Simulation summary

We ran DD-PBE0 on HSE06 geometries on Si_i-Sn_Si in Si (charge +1, spin 1/2, about Cs symmetry, nucleus: Si with 4 Si at 2.35 to 2.38 Å, 3.06 Å from the atom with the most spin, mean of 2 alike) (remark: this charge is never the stable one) and found that its Voronoi spin population of the atom is 0.021 electrons.